Computed values

Pb3CdSn2S6 (P-1), neutral Pb vacancy (site 2 of 2), 36-atom cell, from the pure elements by r²SCAN (remark: doubtful: it includes the strain energy of another functional's geometry) -> energy of formation 1.03 eV
In2GaP2As (Pm), neutral Ga vacancy (next to 1 As and 3 P), 24-atom cell, from the pure elements by WC (remark: doubtful: it includes the strain energy of another functional's geometry) -> energy of formation 3.83 eV
Ge5Si7 (P-4m2), point defect Ge_Si^× (site 2 of 4), 48-atom cell, Ge-rich by HSE06 (remark: doubtful: it includes the strain energy of another functional's geometry) -> energy of formation 0.02 eV
Ag3Al5 (P2/m), point defect Al_i^×, 32-atom cell, Ag-rich by MS-PBEl (remark: doubtful: it includes the strain energy of another functional's geometry) -> energy of formation 2.78 eV
In3La3Rh2 (P-1), point defect v_In^× (3-fold site), 32-atom cell, from the pure elements by r²SCAN -> energy of formation 2.21 eV
MgPd14V (P4/mmm), point defect Va_Pd^× (site 5 of 5), 32-atom cell, from the pure elements by SevenNet-0 (machine-learned potential) -> energy of formation 1.14 eV
As3Ga8P2Sb3 (P3m1), point defect Sb_i^×, 48-atom cell, from the pure elements by r2SCAN+rVV10 (remark: doubtful: the cell, or its vacuum, may be too small for this result) -> energy of formation 3.59 eV
Se3TaTeW (Imm2), point defect Te_Se^× (site 2 of 3), 24-atom cell, from the pure elements by HSE06 (remark: doubtful: it includes the strain energy of another functional's geometry) -> energy of formation 0.73 eV
Pb7SSe2Te4 (P1), point defect S_Pb^× (site 1 of 7), 28-atom cell, from the pure elements by r²SCAN (remark: doubtful: it includes the strain energy of another functional's geometry) -> energy of formation 2.09 eV
La3IrPd2Sn3 (P-62m), neutral Sn interstitial, 27-atom cell, from the pure elements by r²SCAN -> energy of formation 2.54 eV
CNTi3Zn (P-3m1), point defect B_i^×, 48-atom cell, from the pure elements by vdW-DF2 (remark: doubtful: it includes the strain energy of another functional's geometry) -> energy of formation 0.21 eV
Au3Ba2Ga4In (P-4m2), point defect v_Au^× (5-fold site), 30-atom cell, from the pure elements by optPBE-vdW (remark: doubtful: it includes the strain energy of another functional's geometry) -> energy of formation 1.65 eV